{"formula": "HCOOH* → COOH* + H* on Ru(0001) already carrying 2.9 × 10¹⁴ CH2CHCH2/cm²", "case": "cell cross-section 1.02 nm^2", "xc": "harmonic transition-state theory on RPBE//rev-vdW-DF2", "200 °C forward rate constant, log10(k/s⁻¹)": 4.2, "300 °C forward rate constant, log10(k/s⁻¹)": 5.6, "400 °C forward rate constant, log10(k/s⁻¹)": 6.6, "lg(k_rev/s⁻¹) at 300 °C, site-normalised, unit coverages": 3.3}
{"formula": "K on Ru's site in amorphous Ru80P20", "case": "mean over sites", "xc": "r2SCAN", "remark": "not checked against measurements; a learned potential made the glass", "energy of substitution with K and Ru chemical potentials taken from the bulk elements [eV]": 4.06}
{"formula": "Ir(111) (clean surface)", "case": "ordered monolayer of the carboxylic acid C9H18O2 (R-COOH → RCOO* + ½ H2, R = octyl), grafting density 3.93 molecules/nm², 1 per simulation cell", "xc": "rev-vdW-DF2", "remark": "this kind of calculation missed its lab check; such changes were mostly too negative", "change in work function after coating (Δφ) [eV]": -2.10}
{"formula": "2H-WSe2 (P63/mmc) substitutionally doped with carbon to 6.7×10²⁰ cm⁻³ (2.08% of the selenium sites)", "case": "ordered uncharged dopants in a bulk layered crystal, r2SCAN+rVV10-optimized lattice of the undoped material, spin-orbit effects ignored", "xc": "LAK on r2SCAN+rVV10 geometries", "remark": "not checked against measurements", "energy of the conduction valley at 0.25 along K→H above the CBM, undoped host [eV]": 0.263, "Δ(E_valley − E_CBM) on doping for the conduction valley at fraction 0.25 from K toward H [eV]": -0.100, "depth of the valence valley at K below the valence band edge in the undoped host [eV]": 0.222}